Computed values

According to r2SCAN+rVV10, the reaction PH2C(CH3)3(g) → PH2* + C(CH3)3* (dissociative adsorption; PH2 goes to the Ge rest atom and C(CH3)3 to the Ge adatom) at an adatom and the nearest rest atom (bare Ge and bare Ge) on clean germanium (111) surface with a 2×2 array of adatoms (surface supercell of 1.66 nm²) (remark: other bonds change too) has a length of the new P-Ge bond in the product of 2.35 Å and a length of the new C-Ge bond in the product of 2.03 Å.